| crystal | symmetry | functional | result |
|---|---|---|---|
| InGa2As3 | Cc | HSE06 | calculated minimum direct energy gap 1.00 eV; calculated band gap including spin-orbit coupling 0.88 eV |
| RhPt2 | I4/mmm | r2SCAN | formation energy per atom -0.03 eV per atom |